First-principles data

[PBEsol] CaCu2Al (R-3m), on the lattice of BaCu2Al: electronic DOS in a window of about ±0.2 eV centered on the Fermi energy = 0.478 states/eV per atom, Fermi-surface average of v_F = 7.157 10⁵ m/s, Voigt–Reuss–Hill shear modulus = 18.45 GPa, Hill-averaged Young's modulus = 45.99 GPa, elastic stiffness c11 = 118.9 GPa, elastic stiffness c12 = 32.72 GPa
[SevenNet-l3i5 (machine-learned potential)] TiVGe4 (F222), +0.8% biaxial strain in the (001) plane: average volume per atom = 15.7 Å³ per atom
[PBEsol] MnFe2Ni8 (C2/m), +3.6% uniaxial strain along [100], other dimensions held: electronic DOS in a window of about ±0.4 eV centered on the Fermi energy = 1.117 states/eV per atom, electron spin polarization in an energy window around E_F = -38.80 %, largest local spin magnetic moment μ_spin = 3.211 Bohr magnetons, tension-positive uniaxial stress = 10.94 GPa
[r2SCAN] TiRh6Ga (P4/mmm): electronic DOS in a window of about ±0.2 eV centered on the Fermi energy = 0.770 states/eV per atom
[BEEF-vdW] CuCoSnS4 (Imma): harmonic mean of the directional hole effective masses = 1.310 m_e
[r2SCAN] Sr3Ga (P4/mmm): formation energy = -0.21 eV atom⁻¹
[PBEsol] SrHfSb2O8 (P-3), on the lattice of SrHfP2O8: average nearest-neighbor distance ⟨d_NN⟩ = 1.957 Å, average Sb-site bond length (4 nearest neighbors) = 1.876 Å
[MACE-MPA-0 (machine-learned potential)] SrNi2Ga2 (P4/nmm): Debye temperature derived from elastic moduli = 248.8 K
[r2SCAN] LaFe2Pb (P6_3/mmc): electronic DOS in a window of about ±0.2 eV centered on the Fermi energy = 0.632 states/eV per atom, electron spin polarization in an energy window around E_F = -43.45 %, largest local spin magnetic moment μ_spin = 2.698 Bohr magnetons
[MACE-MPA-0 (machine-learned potential)] La4RhAu2In (R-3m): lowest zone-center optical phonon frequency (negative if imaginary) = 10.14 cm-1
[PBEsol] Ta3NbW2C3 (P3m1), P3m1 order with 12% unlike pairs: formation energy = -0.46 eV atom⁻¹
[SCAN+rVV10] Ba2CaOsO6 (I4/m) (remark: not the ground state): electronic DOS in a window of about ±0.2 eV centered on the Fermi energy = 0.437 states/eV per atom, electron spin polarization in an energy window around E_F = 99.99 %, largest local spin magnetic moment μ_spin = 1.378 Bohr magnetons
[LDA] bcc Ar (Im-3m): m_e* = 0.50 m_e; vs measured: Ar (solid, Fm-3m): electron mass = 0.45 m_e (from Wannier series of CH3I impurity, impurity exciton spectra)
[v2-sregTM] Mg3PdAu5Zn3 (Imm2): calculated E_g = 0.00 eV
[r2SCAN] TaAg3Al2 (P63/mmc): mass density = 9.184 g cm⁻³, average nearest-neighbor distance ⟨d_NN⟩ = 2.677 Å, lattice constant a = 4.416 Å, lattice parameter c = 11.96 Å, average distance from the Ag site to its first coordination shell = 2.907 Å
[HSE06] InSb (Cmcm), +1% biaxial strain in the (100) plane: electronic DOS in a window of about ±0.4 eV centered on the Fermi energy = 0.327 states/eV per atom